First-principles data

Task: estimate the SevenNet-l3i5 (machine-learned potential) result for LaCuTa2O7 in I-4m2.
Answer: formation enthalpy -2.6 eV per atom

Q: What does LAK give for In8Sb7As in Fmm2 (remark: doubtful: it includes the strain energy of another functional's geometry)?
A: The formation enthalpy is -0.3 eV per atom.

Task: estimate the DFT-PBEsol result for PbWO5 in Amm2.
Answer: formation enthalpy -1.5 eV per atom

Task: estimate the DFT-r2SCAN result for PdNiGe2 in Pmc2_1.
Answer: formation enthalpy -0.3 eV per atom

Task: estimate the DFT-PBE result for Zn3STe2 in P3m1.
Answer: formation enthalpy -0.5 eV per atom

Task: estimate the revTPSS result for PbSi7C4Ge4 in P3m1 (remark: doubtful: it includes the strain energy of another functional's geometry).
Answer: formation enthalpy 0.4 eV per atom

Task: estimate the DFT-PBEsol result for sphalerite-type copper(I) fluoride.
Answer: formation enthalpy -0.7 eV per atom

Task: estimate the LAK result for InGaSnO5 in P2/m (remark: doubtful: it includes the strain energy of another functional's geometry).
Answer: formation enthalpy -2.1 eV per atom

Q: What does DFT-PBE give for PtNiGeSi in Pm?
A: The formation enthalpy is -0.5 eV per atom.

Q: What does PET-OMAD-S (machine-learned potential) give for GeSc2Se2Te2 in Imm2?
A: The formation enthalpy is -1.0 eV per atom.

Q: What does DFT-r2SCAN give for PdSb in P63/mmc (started as wurtzite)?
A: The formation enthalpy is -0.2 eV per atom.

Q: What does DFT (LDA) give for Hf2WVO8 in Cmmm (remark: doubtful: it includes the strain energy of another functional's geometry)?
A: The formation enthalpy is -3.2 eV per atom.